Computed values

| Compound | Symmetry | System | Theory | Spin population summed over all Al atoms [electrons] | Spin population summed over all Fe atoms [electrons] | Spin population summed over all O atoms [electrons] |
|---|---|---|---|---|---|---|
| α-Al2O3 | R-3c | interstitial Fe, charge 0, spin 1, about S6 symmetry | HSE06 | -0.07 | 1.96 | 0.11 |